Relaxed structures from a DFT study of P substituting for Cu at the Σ5 (310)[001] symmetric tilt grain boundary in fcc Cu; one P atom per 0.20 nm² of boundary, pulled along its normal at 0 K with the lateral lattice held, 40-site bicrystal 3.6 Å across at its narrowest with boundaries 12 Å apart

They can include metastable forms, forms that only their symmetry keeps from distorting, and reference structures, such as a clean host or a free molecule. Many lattices were held, and may come from another functional. Learned potentials proposed many of the starting structures, and made any amorphous part.

A periodic cell (38 Cu and 2 P atoms), relaxed in PBEsol with the lattice held, which leaves a tensile stress of 11.5 GPa along z:
40
Lattice="3.5692 0 0 0 5.6434 0 0 0 24.6194" pbc="T T T"
Cu 0.884 0.962 0.016
Cu 2.668 4.901 0.263
Cu 0.884 3.234 1.04
Cu 2.669 1.492 1.704
Cu 0.884 5.444 2.24
Cu 2.669 3.786 2.813
Cu 0.884 2.1 3.435
Cu 2.668 0.409 4.063
Cu 0.884 4.374 4.635
Cu 2.669 2.697 5.236
Cu 0.884 1.016 5.839
Cu 2.668 4.97 6.441
Cu 0.884 3.282 7.038
Cu 2.669 1.591 7.647
Cu 0.884 5.576 8.244
Cu 2.669 3.903 8.803
Cu 0.884 2.155 9.475
Cu 2.669 0.514 10.196
Cu 0.884 4.423 10.595
P 2.669 2.741 11
Cu 2.669 4.673 12.324
Cu 0.884 0.735 12.574
Cu 2.669 2.401 13.352
Cu 0.884 4.143 14.013
Cu 2.669 0.19 14.549
Cu 0.884 1.848 15.124
Cu 2.669 3.534 15.745
Cu 0.884 5.224 16.372
Cu 2.669 1.259 16.944
Cu 0.884 2.936 17.546
Cu 2.669 4.617 18.149
Cu 0.884 0.663 18.75
Cu 2.669 2.35 19.347
Cu 0.884 4.042 19.956
Cu 2.669 0.056 20.554
Cu 0.884 1.728 21.112
Cu 2.669 3.477 21.783
Cu 0.884 5.117 22.512
Cu 2.669 1.209 22.904
P 0.884 2.891 23.307

A periodic cell (38 Cu and 2 P atoms), relaxed in PBEsol with the lattice held, which leaves a tensile stress of 14.3 GPa along z:
40
Lattice="3.5692 0 0 0 5.6434 0 0 0 25.3162" pbc="T T T"
Cu 0.883 0.973 0.014
Cu 2.668 4.962 0.468
Cu 0.883 3.256 1.064
Cu 2.668 1.545 1.775
Cu 0.883 5.49 2.325
Cu 2.668 3.823 2.909
Cu 0.883 2.144 3.543
Cu 2.668 0.458 4.187
Cu 0.883 4.425 4.766
Cu 2.668 2.752 5.376
Cu 0.883 1.074 5.997
Cu 2.667 5.029 6.609
Cu 0.883 3.346 7.216
Cu 2.668 1.658 7.832
Cu 0.883 5.641 8.449
Cu 2.668 3.976 9.019
Cu 0.883 2.223 9.685
Cu 2.667 0.571 10.45
Cu 0.883 4.471 10.869
P 2.668 2.813 11.242
Cu 2.668 4.651 12.672
Cu 0.883 0.662 13.127
Cu 2.668 2.369 13.722
Cu 0.883 4.08 14.433
Cu 2.668 0.135 14.984
Cu 0.883 1.802 15.568
Cu 2.668 3.481 16.201
Cu 0.883 5.167 16.845
Cu 2.668 1.2 17.424
Cu 0.883 2.873 18.034
Cu 2.668 4.551 18.655
Cu 0.883 0.596 19.268
Cu 2.668 2.28 19.874
Cu 0.883 3.968 20.491
Cu 2.668 5.628 21.107
Cu 0.883 1.65 21.677
Cu 2.668 3.403 22.343
Cu 0.883 5.056 23.107
Cu 2.668 1.155 23.527
P 0.884 2.814 23.902

A periodic cell (38 Cu and 2 P atoms), relaxed in PBEsol with the lattice held, which leaves a tensile stress of 11.5 GPa along z:
40
Lattice="3.5692 0 0 0 5.6434 0 0 0 26.013" pbc="T T T"
Cu 0.886 1.328 0.144
Cu 2.671 5.317 0.794
Cu 0.887 3.608 1.406
Cu 2.671 1.928 1.941
Cu 0.886 0.245 2.52
Cu 2.671 4.191 3.142
Cu 0.886 2.498 3.748
Cu 2.671 0.823 4.365
Cu 0.886 4.791 4.932
Cu 2.671 3.111 5.533
Cu 0.886 1.426 6.146
Cu 2.671 5.38 6.755
Cu 0.886 3.7 7.331
Cu 2.671 2.013 7.929
Cu 0.886 0.335 8.558
Cu 2.671 4.333 9.136
Cu 0.886 2.579 9.732
Cu 2.671 0.9 10.406
Cu 0.886 4.774 11.114
P 2.671 3.136 11.203
Cu 2.67 4.296 13.153
Cu 0.885 0.307 13.807
Cu 2.67 2.018 14.419
Cu 0.886 3.697 14.951
Cu 2.67 5.38 15.531
Cu 0.885 1.435 16.154
Cu 2.67 3.129 16.76
Cu 0.885 4.804 17.376
Cu 2.67 0.836 17.944
Cu 0.885 2.517 18.545
Cu 2.67 4.202 19.158
Cu 0.885 0.248 19.766
Cu 2.67 1.929 20.342
Cu 0.886 3.616 20.94
Cu 2.67 5.294 21.57
Cu 0.886 1.296 22.147
Cu 2.67 3.051 22.743
Cu 0.886 4.731 23.42
Cu 2.671 0.856 24.124
P 0.886 2.495 24.213

A periodic cell (38 Cu and 2 P atoms), relaxed in PBEsol with the lattice held, which leaves a tensile stress of 10.5 GPa along z:
40
Lattice="3.5692 0 0 0 5.6434 0 0 0 26.7098" pbc="T T T"
Cu 0.887 1.564 0.26
Cu 2.672 5.559 1.011
Cu 0.887 3.858 1.596
Cu 2.672 2.189 2.082
Cu 0.887 0.518 2.677
Cu 2.672 4.448 3.315
Cu 0.887 2.758 3.912
Cu 2.671 1.088 4.513
Cu 0.887 5.059 5.082
Cu 2.672 3.376 5.682
Cu 0.887 1.69 6.29
Cu 2.671 0.002 6.893
Cu 0.887 3.969 7.471
Cu 2.671 2.291 8.056
Cu 0.886 0.605 8.677
Cu 2.671 4.594 9.264
Cu 0.886 2.834 9.878
Cu 2.671 1.196 10.466
Cu 0.886 5.027 11.11
P 2.671 3.445 11.402
Cu 2.671 4.035 13.631
Cu 0.886 0.047 14.404
Cu 2.671 1.751 14.983
Cu 0.886 3.419 15.464
Cu 2.671 5.091 16.061
Cu 0.886 1.166 16.701
Cu 2.671 2.857 17.299
Cu 0.886 4.529 17.898
Cu 2.671 0.559 18.467
Cu 0.886 2.244 19.067
Cu 2.67 3.933 19.675
Cu 0.886 5.622 20.278
Cu 2.671 1.657 20.855
Cu 0.886 3.338 21.439
Cu 2.671 5.027 22.064
Cu 0.886 1.036 22.651
Cu 2.671 2.797 23.253
Cu 0.887 4.444 23.855
Cu 2.671 0.613 24.522
P 0.886 2.203 24.769

A periodic cell (38 Cu and 2 P atoms), relaxed in PBEsol with the lattice held, which leaves a tensile stress of 10.8 GPa along z:
40
Lattice="3.5692 0 0 0 5.6434 0 0 0 27.4065" pbc="T T T"
Cu 0.884 1.75 0.345
Cu 2.668 0.124 1.213
Cu 0.883 4.064 1.773
Cu 2.668 2.405 2.221
Cu 0.884 0.742 2.84
Cu 2.669 4.657 3.491
Cu 0.884 2.969 4.085
Cu 2.669 1.302 4.677
Cu 0.884 5.272 5.253
Cu 2.669 3.589 5.857
Cu 0.884 1.901 6.463
Cu 2.669 0.215 7.061
Cu 0.884 4.179 7.651
Cu 2.669 2.507 8.235
Cu 0.884 0.817 8.844
Cu 2.669 4.794 9.437
Cu 0.884 3.031 10.08
Cu 2.669 1.413 10.626
Cu 0.884 5.231 11.211
P 2.67 3.677 11.668
Cu 2.668 3.87 14.049
Cu 0.884 5.495 14.922
Cu 2.668 1.555 15.481
Cu 0.883 3.214 15.928
Cu 2.668 4.878 16.548
Cu 0.884 0.964 17.199
Cu 2.668 2.651 17.794
Cu 0.884 4.318 18.385
Cu 2.668 0.348 18.962
Cu 0.884 2.032 19.566
Cu 2.668 3.72 20.171
Cu 0.884 5.405 20.77
Cu 2.668 1.442 21.359
Cu 0.884 3.114 21.943
Cu 2.668 4.804 22.553
Cu 0.884 0.826 23.146
Cu 2.668 2.588 23.786
Cu 0.884 4.208 24.335
Cu 2.668 0.391 24.922
P 0.884 1.945 25.374

A periodic cell (38 Cu and 2 P atoms), relaxed in PBEsol with the lattice held, which leaves a tensile stress of 14.4 GPa along z:
40
Lattice="3.5692 0 0 0 5.6434 0 0 0 25.6646" pbc="T T T"
Cu 0.88 1.042 0.035
Cu 2.665 5.043 0.602
Cu 0.88 3.322 1.15
Cu 2.665 1.63 1.831
Cu 0.88 5.576 2.394
Cu 2.665 3.897 2.991
Cu 0.881 2.216 3.62
Cu 2.665 0.534 4.262
Cu 0.88 4.502 4.84
Cu 2.665 2.829 5.451
Cu 0.88 1.15 6.075
Cu 2.665 5.105 6.69
Cu 0.88 3.423 7.292
Cu 2.665 1.735 7.908
Cu 0.88 0.072 8.532
Cu 2.665 4.056 9.106
Cu 0.88 2.302 9.756
Cu 2.665 0.637 10.51
Cu 0.88 4.539 10.997
P 2.665 2.889 11.294
Cu 2.665 4.583 12.868
Cu 0.88 0.583 13.436
Cu 2.665 2.304 13.986
Cu 0.88 3.996 14.665
Cu 2.665 0.051 15.228
Cu 0.88 1.73 15.826
Cu 2.665 3.41 16.454
Cu 0.88 5.092 17.096
Cu 2.665 1.125 17.674
Cu 0.88 2.798 18.286
Cu 2.665 4.478 18.909
Cu 0.881 0.523 19.525
Cu 2.665 2.205 20.127
Cu 0.88 3.893 20.742
Cu 2.665 5.556 21.366
Cu 0.88 1.572 21.941
Cu 2.665 3.326 22.59
Cu 0.881 4.991 23.344
Cu 2.665 1.09 23.83
P 0.881 2.739 24.129

A periodic cell (38 Cu and 2 P atoms), relaxed in PBEsol with the lattice held, which leaves a tensile stress of 11.9 GPa along z:
40
Lattice="3.5692 0 0 0 5.6434 0 0 0 25.8388" pbc="T T T"
Cu 0.88 1.276 0.132
Cu 2.664 5.258 0.785
Cu 0.88 3.542 1.399
Cu 2.664 1.859 1.937
Cu 0.88 0.173 2.515
Cu 2.664 4.117 3.139
Cu 0.88 2.42 3.748
Cu 2.665 0.742 4.365
Cu 0.88 4.707 4.934
Cu 2.665 3.025 5.538
Cu 0.88 1.337 6.152
Cu 2.664 5.289 6.758
Cu 0.88 3.605 7.34
Cu 2.664 1.912 7.943
Cu 0.88 0.237 8.57
Cu 2.664 4.231 9.138
Cu 0.88 2.47 9.748
Cu 2.664 0.787 10.472
Cu 0.88 4.684 11.079
P 2.664 3.023 11.219
Cu 2.664 4.403 13.016
Cu 0.879 0.408 13.609
Cu 2.664 2.116 14.206
Cu 0.879 3.798 14.79
Cu 2.664 5.487 15.362
Cu 0.879 1.529 15.969
Cu 2.664 3.215 16.58
Cu 0.879 4.889 17.206
Cu 2.664 0.919 17.774
Cu 0.879 2.594 18.375
Cu 2.664 4.273 18.989
Cu 0.88 0.316 19.599
Cu 2.664 1.994 20.179
Cu 0.879 3.677 20.781
Cu 2.664 5.348 21.41
Cu 0.879 1.349 21.984
Cu 2.664 3.099 22.592
Cu 0.88 4.774 23.272
Cu 2.664 0.888 23.953
P 0.88 2.526 24.066

A periodic cell (38 Cu and 2 P atoms), relaxed in RPBE with the lattice held, which leaves a tensile stress of 1.8 GPa along z:
40
Lattice="3.6801 0 0 0 5.8187 0 0 0 23.9472" pbc="T T T"
Cu 0.917 1.076 0.015
Cu 2.757 5.119 0.172
Cu 0.917 3.417 1.001
Cu 2.757 1.609 1.63
Cu 0.917 5.665 2.173
Cu 2.757 3.961 2.727
Cu 0.917 2.208 3.332
Cu 2.757 0.455 3.948
Cu 0.917 4.529 4.513
Cu 2.757 2.79 5.1
Cu 0.917 1.047 5.686
Cu 2.757 5.112 6.272
Cu 0.917 3.359 6.86
Cu 2.757 1.602 7.456
Cu 0.917 5.71 8.036
Cu 2.757 3.98 8.579
Cu 0.917 2.153 9.259
Cu 2.757 0.473 9.952
Cu 0.917 4.491 10.322
P 2.757 2.751 10.679
Cu 2.757 4.732 11.988
Cu 0.917 0.69 12.146
Cu 2.757 2.391 12.974
Cu 0.917 4.2 13.604
Cu 2.757 0.143 14.147
Cu 0.917 1.847 14.701
Cu 2.757 3.6 15.305
Cu 0.917 5.353 15.922
Cu 2.757 1.279 16.486
Cu 0.917 3.019 17.073
Cu 2.757 4.762 17.66
Cu 0.917 0.697 18.246
Cu 2.757 2.449 18.833
Cu 0.917 4.206 19.43
Cu 2.757 0.099 20.009
Cu 0.917 1.829 20.552
Cu 2.757 3.656 21.232
Cu 0.917 5.336 21.926
Cu 2.757 1.317 22.296
P 0.917 3.058 22.653

A periodic cell (38 Cu and 2 P atoms), relaxed in RPBE with the lattice held, which leaves a tensile stress of 5.7 GPa along z:
40
Lattice="3.6801 0 0 0 5.8187 0 0 0 24.6656" pbc="T T T"
Cu 0.915 1.057 0.017
Cu 2.755 5.129 0.25
Cu 0.915 3.401 1.013
Cu 2.755 1.598 1.699
Cu 0.915 5.66 2.241
Cu 2.755 3.954 2.808
Cu 0.915 2.212 3.432
Cu 2.755 0.462 4.071
Cu 0.915 4.542 4.646
Cu 2.755 2.809 5.248
Cu 0.915 1.071 5.854
Cu 2.755 5.141 6.459
Cu 0.915 3.394 7.059
Cu 2.755 1.645 7.672
Cu 0.915 5.755 8.271
Cu 2.755 4.028 8.827
Cu 0.915 2.209 9.519
Cu 2.755 0.524 10.255
Cu 0.915 4.542 10.62
P 2.753 2.813 10.987
Cu 2.754 4.756 12.348
Cu 0.915 0.686 12.582
Cu 2.755 2.413 13.346
Cu 0.915 4.215 14.03
Cu 2.755 0.153 14.573
Cu 0.914 1.859 15.14
Cu 2.755 3.6 15.765
Cu 0.914 5.351 16.404
Cu 2.755 1.27 16.978
Cu 0.914 3.003 17.58
Cu 2.754 4.741 18.187
Cu 0.915 0.671 18.792
Cu 2.754 2.417 19.392
Cu 0.914 4.168 20.004
Cu 2.754 0.057 20.604
Cu 0.915 1.784 21.159
Cu 2.754 3.603 21.851
Cu 0.914 5.287 22.592
Cu 2.755 1.269 22.952
P 0.913 2.997 23.319

A periodic cell (38 Cu and 2 P atoms), relaxed in RPBE with the lattice held, which leaves a tensile stress of 8.6 GPa along z:
40
Lattice="3.6801 0 0 0 5.8187 0 0 0 25.384" pbc="T T T"
Cu 0.919 1.051 0.016
Cu 2.759 5.157 0.369
Cu 0.919 3.402 1.026
Cu 2.758 1.616 1.765
Cu 0.919 5.676 2.311
Cu 2.759 3.966 2.892
Cu 0.919 2.232 3.535
Cu 2.759 0.486 4.192
Cu 0.919 4.572 4.776
Cu 2.759 2.845 5.391
Cu 0.92 1.111 6.018
Cu 2.759 5.184 6.639
Cu 0.919 3.443 7.252
Cu 2.759 1.698 7.875
Cu 0.919 5.81 8.497
Cu 2.759 4.09 9.063
Cu 0.919 2.271 9.758
Cu 2.759 0.582 10.556
Cu 0.919 4.591 10.914
P 2.759 2.884 11.265
Cu 2.759 4.758 12.708
Cu 0.919 0.652 13.06
Cu 2.758 2.408 13.718
Cu 0.919 4.194 14.457
Cu 2.759 0.133 15.002
Cu 0.919 1.843 15.582
Cu 2.759 3.576 16.227
Cu 0.919 5.323 16.884
Cu 2.759 1.237 17.467
Cu 0.919 2.963 18.082
Cu 2.759 4.698 18.71
Cu 0.919 0.625 19.331
Cu 2.759 2.366 19.943
Cu 0.919 4.11 20.566
Cu 2.759 5.817 21.189
Cu 0.919 1.718 21.755
Cu 2.759 3.538 22.448
Cu 0.918 5.227 23.251
Cu 2.758 1.218 23.606
P 0.917 2.925 23.957
